Calculated properties

## Ca2N2O11Ti6 [#8]
r2SCAN shifted to the HSE06 gap results
refractive index extrapolated to infinite wavelength: 2.23
electronic dielectric constant: 4.97
refractive index n (λ = 589 nm): 2.32
zero-frequency electronic birefringence Δn(0): 0.172
589 nm birefringence: 0.201
V-number: 19